First-principles data

Formula & Space group & Method & Highest polar LO phonon frequency [cm-1] \\
\hline
ZrNF & P21/c & DFT-r2SCAN & 829 \\
Ga2TiF8 & C2/m & r2SCAN+U & 681 \\
GaNiLa₂O₆ & P2₁/c, #14 & r2SCAN+U and HSE06 & 682 \\
TbO₂H₂Cl & P2₁/m, #11 & DFT-r2SCAN & 3742 \\
Sr₉As₄S₁₅ & R3m, #160 & r2SCAN and r2SCAN+rVV10 & 372 \\
CaB₂C₂ & I4/mcm, #140 & DFT-r2SCAN & 1272 \\
Ca₂SiO₃Cl₂ & I4/m, #87 & DFT-r2SCAN & 1082 \\
BaMgO2 & Cmcm & DFT-r2SCAN & 699 \\
pyrochlore Ru₂Er₂O₇ & - & PBEsol+U & 699 \\
ThNCl & P4/nmm & DFT-r2SCAN & 633 \\
CaMg2(PO4)2 & P-3 & DFT-r2SCAN & 1267 \\
CoAuF6 & P-1 & r2SCAN+U+rVV10 and HSE06 & 749 \\
AuRbI₃ & C2/m, #12 & r2SCAN and r2SCAN+rVV10 & 195 \\
Al₁₁ZnLaO₁₉ & P6₃mc, #186 & DFT-r2SCAN & 881 \\
NaPrTiO4 & P4/nmm & DFT-r2SCAN & 916 \\
cubic perovskite SrCsF₃ & - & DFT-r2SCAN & 417 \\